compound  symmetry  case  functional  remark  result  experiment
SrCaZr2O6  Imm2, no. 44  -  HSE03+SOC  -  min. optical phonon freq. at Γ (imag. as negative) 32.56 cm^-1  -
Ca4Co4BCSi2  C2/m, no. 12  -  N12  -  cell volume per atom 16.8 Å^3/atom  -
beryllium telluride  F-43m, no. 216  ε_biax = +1.5% in the (111) plane  HSE  -  calculated lowest direct bandgap 4.257 eV  unstrained BeTe (F-43m): smallest direct gap = 4.2 eV
InAl3P2As2  R3m, no. 160  pressurized to 4 GPa  r²SCAN+D3(BJ)  -  average electronic part of the relative permittivity 8.141; isotropically averaged refractive index n(λ → ∞) 2.853; refractive index difference ne − no 0.028  -
RuAu3  Pm-3m  -  BEEF-vdW  -  calculated band gap 0.00 eV  -
ZnSnTeO6  P312, no. 149  -  RPA@r²SCAN  -  formation energy from the elements -1.47 eV atom⁻¹  -
HfIrCu2  P4/mmm, no. 123  -  GGA-PBEsol  -  B0 194 GPa  -
GaAlSe3  Cc, no. 9  -  r²SCAN  -  effective mass of electrons 0.24 m_e  -
LaRh2ZnIn2  Cccm, no. 66  -  SG4  doubtful: it includes the strain energy of another functional's geometry  formation energy from the elements -0.46 eV atom⁻¹  -
AuCuGa4  P4/mmm, no. 123  -  r²SCAN  -  calculated band gap 0.00 eV  -
Al2CO  R-3m  +1% biaxial strain in the (11-20) plane  vdW-DF  -  elastic strain energy 2.382 meV/atom; mean in-plane normal stress in the tension-positive convention 3.564 GPa  -
ScAl2Si  Cmcm, no. 63  -  GGA-PBEsol  -  N(E) within ~0.2 eV of EF 0.499 states/eV per atom; G_VRH 54.20 GPa; Young's modulus E in the Hill approximation 136.7 GPa; Poisson's ratio (Voigt–Reuss–Hill average) 0.261; polycrystalline P-wave velocity 7.301 km s⁻¹; polycrystalline transverse sound velocity 4.153 km s⁻¹  -
In3Ga  Pm-3m  -  HSE  -  calculated band gap 0.00 eV  -
LuScTiCo3  C2/m, no. 12  -  r²SCAN  doubtful  total magnetic moment per atom 0.24 μB per atom  -
Pb2CdS3  Immm, no. 71  -  r²SCANh  -  calculated band gap 1.30 eV  -
ZrAgCd2  P4/mmm  -  LAK  -  cell volume per atom 22.2 Å^3/atom  -
CdAl2SeTe3  P1, no. 1  +3% uniaxial strain parallel to [010]  r²SCAN  -  cell volume per atom 31.7 Å^3/atom  -
SrPt5  P6/mmm, no. 191  -  TASK  -  calculated band gap 0.00 eV  -
RbSnInBr2Cl4  C2, no. 5  -  HSE  -  effective mass of electrons 0.98 m_e  -
Ca2PdCuN2  Pmmm  -  GGA-PBEsol  doubtful: it relaxed to a cell whose proportions differ from the given one's by over 8%  polycrystalline P-wave velocity 5.893 km s⁻¹; polycrystalline transverse sound velocity 3.205 km s⁻¹; Debye temperature derived from elastic moduli 426.7 K  -
Ti2MnIr2CuGa2  P-4m2, no. 115  -  HSE  -  calculated band gap 0.00 eV  -
Mg3Cd3Se5Te  P3m1, no. 156  -1.6% uniaxial strain parallel to [0001]  MACE-MPA-0 (machine-learned potential)  -  min. optical phonon freq. at Γ (imag. as negative) 23.54 cm^-1  -
V2GaC MAX phase  -  +3.6% uniaxial strain parallel to [11-20]  PET-OMat-S (machine-learned potential)  without LO-TO splitting  highest Γ-point phonon frequency 684 cm^-1  -
La4S2TeSeH4  C2/m, no. 12  (010) biaxial strain, ε∥ = +1.5%, ε⊥ = 0  r²SCAN  without LO-TO splitting  highest Γ-point phonon frequency 1019 cm^-1  -